{"formula": "(11-20)-oriented PdPt2Ge4 surface", "sg": "R-3m", "case": "film thickness 9.9 Å", "xc": "r2SCAN+SOC", "calculated bandgap energy [eV]": 0.00}